Computed values

crystal  symmetry  theory  remark  volume [Å³/atom]
CaInBr3  Cmcm  HSE06  -  34
ordered CoSi<sub>1.5</sub>Ge<sub>0.5</sub>  Pn-3m  r²SCAN  -  13
ordered Sr<sub>0.25</sub>Ca<sub>0.75</sub>PdAg  Pmm2  HSE12  -  21
Co<sub>2</sub>Ga<sub>2</sub>IrMn<sub>2</sub>Ni  P-4m2  MACE-MPA-0 (machine-learned potential)  -  13
Ni5PtAl2  I4/mmm  EAM (force field)  -  12
CGeSi<sub>2</sub>  Fmm2  PBEsol  -  16
Al<sub>5</sub>NbTi<sub>2</sub>  I4/mmm  r²SCAN  -  16
PtRhTiZn  I-4m2  r2SCAN+SOC  -  14
Hg3Zn3Se2S2Te2  Cm  r²SCAN  -  27
ordered MgTe<sub>0.25</sub>S<sub>0.75</sub>  Cm  r²SCAN  -  25
Br<sub>5</sub>Ce<sub>2</sub>  P2<sub>1</sub>/m  PET-OMat-S (machine-learned potential)  doubtful: it relaxed to a cell whose proportions differ from the given one's by over 8%  37
ordered Zr<sub>0.5</sub>Ti<sub>0.5</sub>Ag<sub>4</sub>  C2/m  r²SCAN  -  18
Nb<sub>8</sub>W  I4/mmm  PBEsol  -  17
Al<sub>4</sub>Mo<sub>2</sub>Sc  I4/mmm  MS0  -  17
GeNi<sub>2</sub>Zn<sub>2</sub>  P-3m1  PBEsol  -  13
Ga<sub>2</sub>LaO<sub>6</sub>Y  R32  PBEsol  -  11